DFT results

formula	system	theory	remark	s contribution to the local spin moment in the PAW sphere [electrons]	np↑ − np↓ within the atomic PAW sphere [electrons]
amorphous InGaZnO4 quenched at 3 K/ps	O atom (neighbours Ga at 1.90 Å (which has 3 O), Zn at 1.95 Å (4 O), Zn at 2.00 Å (4 O), Zn at 2.05 Å (4 O); 2.84 Å from the defect) at an O vacancy (charge +1; the missing O was bonded to 1 Ga and 3 Zn; nearest metals Ga at 1.9 Å, Zn at 2.1 Å, Zn at 2.8 Å, Zn at 3.1 Å and Ga at 3.3 Å)	r2SCAN meta-GGA	a learned potential made the glass; it may ionize in a larger cell; this form is never the stable one in HSE06	0.007	0.058